* outward diffusion of B at the Ru/Si-terminated CsCl-type RuSi(110) surface, boron at 1.4 atoms/nm², resurfacing from the most favorable site at most 2.15 Å deep to the most favorable surface site: RPBE on rescaled rev-vdW-DF2 geometries (remark: not checked against measurements; a host atom moved far off its site) effective barrier for the overall process, ZPE not included 0.02 eV